| Formula | Symmetry | Functional | Mean distance from the Pd site to its 9 nearest neighbours [Å] |
|---|---|---|---|
| Pd1 Si3 Ti2 V2 | Pm | DFT (PBE) | 2.613 |